According to PBEsol on r2SCAN+rVV10 geometries, bulk wurtzite GaN (stress-free) (remark: not checked against measurements) has a computed band gap of 1.91 eV.

According to LDA, (Be, Ge)-codoped w-AlN with Be on 12.5% and Ge on 12.5% of cation sites (relaxed lattice parameters and positions (zero stress), one Al<sub>36</sub>Be<sub>6</sub>Ge<sub>6</sub>N<sub>48</sub> SQS, no configurational averaging) (remark: the same calculation in HSE06 missed its lab check) has a computed band gap (counting any defect levels) of 2.99 eV.

At the HSE06 on r2SCAN+rVV10 geometries level, P21/c HfO<sub>2</sub> with 6.25% Y on the cation sublattice, 1.56% compensating vacancies on the O sublattice and sequential dopant filling of adjacent (010) cation planes (indexed in the polar cell) (Hf<sub>30</sub>Y<sub>2</sub>O<sub>63</sub> supercell, zero stress) (remark: not checked against measurements) shows a computed band gap (counting any defect levels) of 5.15 eV.

According to HSE, tetragonal ZrO<sub>2</sub> (P42/nmc) whose cation sites are 6.25% Gd and 3.12% Ce and whose O sites are 1.56% vacant for charge compensation (relaxed lattice parameters and positions (zero stress), one Zr<sub>29</sub>Gd<sub>2</sub>CeO<sub>63</sub> SQS, no configurational averaging) (remark: not checked against measurements; 4f levels left out) has a computed band gap (counting any defect levels) of 4.15 eV.

According to r2SCAN+rVV10, rutile-phase TiO<sub>2</sub> containing 2 Al in place of Ti and 1 vacant O site per 16 formula units (most stable candidate in the search, +1% biaxially strained (100) layer with P1 symmetry) (remark: not checked against measurements; the rutile cell can't hold a distortion that may lower it) has a computed band gap of 2.35 eV.

At the r2SCAN+rVV10 level, Ce-doped tetragonal Hf<sub>0.5</sub>Zr<sub>0.5</sub>O<sub>2</sub> (P42/nmc) with 6.25% of the cation sites substituted (+1% biaxial strain relative to the polar phase's (111) plane, lowest-energy orientation for this phase, one Hf<sub>15</sub>Zr<sub>15</sub>Ce<sub>2</sub>O<sub>64</sub> SQS cell) (remark: not checked against measurements) shows a computed band gap (counting any defect levels) of 2.70 eV.

At the optB86b-vdW level, the MoS<sub>2</sub> monolayer supported on a polar α-In<sub>2</sub>Se<sub>3</sub>-like Al<sub>2</sub>Se<sub>3</sub> monolayer (2×2 MoS<sub>2</sub> on the tetrahedral side of a √3×√3 polar layer strained to match, 30° twist, P toward MoS<sub>2</sub>) (remark: not checked against measurements) shows a computed band gap of 0.27 eV.

At the HSE06 on r2SCAN+rVV10 geometries level, Al,Y-codoped polar orthorhombic (Pca2_1) HfO<sub>2</sub> with Al on 6.25% and Y on 6.25% of the cation sites and compensating vacancies on 3.12% of the O sites (zero stress, single Hf<sub>28</sub>Al<sub>2</sub>Y<sub>2</sub>O<sub>62</sub> SQS, homogeneous polarization switching via Pbcm, O ions crossing the cation planes) (remark: the polar phase is strongly distorted) shows a computed band gap (at the transition state) of 5.00 eV.

According to HSE06 on r2SCAN+rVV10 geometries, vacancy-compensated Ca-doped HfO<sub>2</sub> in the antipolar Pbca structure, 3.12% Ca on cation sites, 1.56% V_O on O sites (-1% biaxial strain relative to the polar phase's (001) plane, lowest-energy orientation for this phase, one Hf<sub>31</sub>CaO<sub>63</sub> SQS cell) (remark: not checked against measurements) has a computed band gap (counting any defect levels) of 5.43 eV.

According to DD-PBE0 on r2SCAN+rVV10 geometries, orthorhombic LaInO<sub>3</sub> (No. 62) has a computed band gap of 4.71 eV.

According to HSE06 on r2SCAN+rVV10 geometries, Zn/Ta co-doped rocksalt AlN with 33.3% Zn and 16.7% Ta on the cation sites (relaxed lattice parameters and positions (zero stress), one Al<sub>24</sub>Zn<sub>16</sub>Ta<sub>8</sub>N<sub>48</sub> SQS, no configurational averaging) (remark: this method missed its lab check) has a computed band gap (counting any defect levels) of 2.05 eV.

At the HSE06 on r2SCAN+rVV10 geometries level, monoclinic (P21/c) Hf0.5Zr0.5O2 with Si on 3.12% of the cation sites (stress-free, one quasi-random Zr16Hf15SiO64 cell) (remark: not checked against measurements) shows a computed band gap (counting any defect levels) of 5.35 eV.

According to HSE06 on r2SCAN+rVV10 geometries, Pca2₁ Hf<sub>0.5</sub>Zr<sub>0.5</sub>O<sub>2</sub> with 12.5% Bi on cation sites, compensated by vacancies on 3.12% of O sites (zero stress, single Hf<sub>14</sub>Zr<sub>14</sub>Bi<sub>4</sub>O<sub>62</sub> SQS, homogeneous polarization switching via the tetragonal phase) has a computed band gap (at the transition state) of 3.26 eV.

According to r2SCAN+rVV10, Ge-doped tetragonal Hf<sub>0.5</sub>Zr<sub>0.5</sub>O<sub>2</sub> (P42/nmc) with 6.25% of the cation sites substituted (-1% biaxial strain relative to the polar phase's (001) plane, lowest-energy orientation for this phase, one Hf<sub>15</sub>Zr<sub>15</sub>Ge<sub>2</sub>O<sub>64</sub> SQS cell) (remark: not checked against measurements) has a computed band gap (counting any defect levels) of 4.85 eV.

At the HSE level, La-doped wurtzite Al<sub>0.83</sub>Sc<sub>0.17</sub>N with La on 2.08% of cation sites (relaxed lattice parameters and positions (zero stress), one Al<sub>39</sub>Sc<sub>8</sub>LaN<sub>48</sub> SQS, no configurational averaging) (remark: this method missed its lab check) shows a computed band gap (counting any defect levels) of 4.68 eV.

At the r2SCAN+rVV10 level, Ti-substituted wurtzite Zn<sub>0.67</sub>Mg<sub>0.33</sub>O (cation-site fraction 2.08%) with compensating cation vacancies (cation-site fraction 2.08%) (relaxed lattice parameters and positions (zero stress), one Zn<sub>30</sub>Mg<sub>16</sub>TiO<sub>48</sub> SQS, no configurational averaging) (remark: the same calculation in HSE06 missed its lab check) shows a computed band gap (counting any defect levels) of 1.77 eV.